First-principles data

Crystal	System	Functional	Remark	Result
otherwise uncovered silicon (001) surface with 2×1 periodicity	reaction BH* → B* + H* (decomposition of an adsorbed fragment; the group's H moves to a surface Si atom that is two bonds from its site) bridging the two atoms of one dimer (Si and Si), cell cross-section 2.36 nm² parallel to the surface	r2SCAN+rVV10	not checked against measurements	reaction energy ΔE 0.67 eV
clean TiN(100)	reaction aniline → C6H6N* + H* (by C-H scission, with the H going to the surface's N), cell footprint 1.16 nm²	RPBE//r2SCAN+rVV10	not checked against measurements	E(adsorbed products) − E(separated reactants) 1.28 eV